{"compound": "FeCo₃Ni₃", "space_group": "Cm", "method": "DFT (PBEsol)", "electronic DOS in a window of about ±0.2 eV centered on the Fermi energy [states/eV per atom]": 1.093, "spin polarization around the Fermi energy [%]": -70.55, "maximum atom-resolved spin moment [Bohr magnetons]": 2.552}
{"compound": "PbCd₂SSe₂", "space_group": "Cm", "system": "same cell size and shape as HgCd₂SSe₂", "method": "r2SCAN meta-GGA", "calculated band gap [eV]": 1.65}
{"compound": "C₂₆H₂₆S₂", "space_group": "P1̄", "system": "at 1 GPa", "method": "rVV10", "remark": "doubtful: two programs disagree under rVV10", "m_e* [mₑ]": 3.02}
{"compound": "Y3PdCd2", "space_group": "P-3m1", "method": "MACE-MPA-0 (machine-learned potential)", "formation energy per atom [eV/atom]": -0.50}
{"compound": "orthorhombic palladium monosilicide", "system": "at 3 GPa", "method": "r2SCAN meta-GGA", "electronic DOS in a window of about ±0.2 eV centered on the Fermi energy [states/eV per atom]": 0.230}
{"compound": "Ca₂MgSe₃", "space_group": "Immm", "method": "r2SCAN meta-GGA", "hole effective mass (harmonic mean over directions) [mₑ]": 0.465}
{"compound": "ordered MgS₀.₅Te₀.₅", "space_group": "Fdd2", "method": "r2SCAN meta-GGA", "calculated band gap [eV]": 3.12}
{"compound": "WRuNiSi₃", "space_group": "R3m", "method": "PET-OMat-S (machine-learned potential)", "bulk modulus B_0 [GPa]": 168}